| Crystal | Case | Functional | Remark | C_Q (e²qQ/h) of ²H [MHz] | EFG tensor asymmetry |
|---|---|---|---|---|---|
| low-density amorphous structure of InGaZnO4 at 5.24 grams per cubic centimetre | H atom (neighbours Ga at 1.57 Å (which has 3 O), Zn at 1.87 Å (2 O); nearest O at 2.83 and 2.83 Å; H at 2.24 Å) at an O vacancy holding two H (charge 0; as two H on metals; the missing O was bonded to 2 Ga and 1 Zn; nearest metals Zn at 1.7 Å, Ga at 2.0 Å, Ga at 2.7 Å, Zn at 2.8 Å and Zn at 3.5 Å) | LAK on r2SCAN geometries | such values missed their lab check, which had only other elements; a learned potential made the glass; includes a lasting rearrangement of the glass | 0.081 | 0.23 |